Calculations on Ga₃Zr₄Ge (space group Pmma, #51) with r²SCAN yield a bulk modulus of 125 GPa.
Calculations on Mo₂₄Si₇P (space group Im3̄, #204) with GGA-PBEsol yield a bulk modulus of 269 GPa.